Crystal; Space group; System; Functional; Incompressibility [GPa]
orthorhombic Ir₄SiGe; Pmn2₁, No. 31; -; DFT-r2SCAN; 286
Pt5Li; P4/mmm; on the lattice of Pt5Cu; DFT-PBEsol; 135
rhombohedral TaMoCo₁₀; R-3, No. 148; -; EAM (force field); 176
monoclinic Fe₂CoPd₈; C2/m, No. 12; -; SevenNet-l3i5 (machine-learned potential); 148